orthorhombic BaF2 (Pnma), (001) surface, 4.0 Å film
functional: PBE
E_surf: 0.3 J/m²
experiment: BaF2 (fluorite, Fm-3m): surface energy = 0.28 J/m² (controlled cleavage)

(110) BPC2 surface (P222_1), 5.7 Å film
functional: PBEsol
E_surf: 2.0 J/m²

(010) ordered Hf0.5Zr0.5O2 surface (P2_1/m), 5.4 Å film
functional: PBE
E_surf: 1.6 J/m²

alpha-NiS (P63/mmc), (10-10) surface, 9.0 Å film
functional: PBE
E_surf: 0.4 J/m²